PBEsol predicts that substitutional Au on the Sn site (Au_{Sn}) in CaSnO3 [R-3] (with 25% gold) has a net spin moment of the cell of 1 μB and a largest spin moment on one atom of 0.329 μB. revTPSS gives the (10-10) surface of Be3ZnCd2Se3Te3 [P31m] (18.3 Å film) an electron affinity of 3.59 eV. HSE06+D3(BJ) gives a sheet of ScHf3Te8 [C2/m] (2 layers) a density of states within about 0.2 eV of the Fermi level of 0.194 states/eV per atom. r2SCAN gives Ta2IrAl3 [P63/mmc] a lattice constant a of 5.130 Å, a lattice constant c of 8.035 Å, a density of 11.52 g/cm³, a mean distance to the nearest neighbour of 2.631 Å and a mean distance from Ta to its 16 nearest neighbours of 2.999 Å. HSE06 predicts that substitutional Ag on the In site (Ag_{In}) in Rh7In [Fm-3m] (1 out of 4) has a density of states within about 0.4 eV of the Fermi level of 0.735 states/eV per atom. PBEsol+U gives a (110) slab of Sc2CrF8 [C2/m] (film thickness 15.3 Å) a largest spin moment on one atom of 3.740 μB. WC gives a neutral La vacancy in LaVO4 [I41/a] (48-atom cell, from the pure elements) (remark: doubtful: it includes the strain energy of another functional's geometry) a defect formation energy of 14.68 eV. r2SCAN predicts that CdHfO3 [R-3] has an onset of strong absorption (10 per μm) of 4.606 eV, a reflectance at 589 nm of 12.48 %, a refractive index at 589 nm of 2.093, an extinction coefficient at 589 nm of 0.000, a refractive index at 193 nm of 2.791 and an extinction coefficient at 193 nm of 0.912.